## Gd3BiTa12O36 (Cm)
DFT-r2SCAN results
remark: the magnetic order is undecided
magnetization M: 0.13 Bohr magnetons per atom

## CuNiPdO4 (P4122)
DFT-r2SCAN results
V/N: 10.5 Å³/atom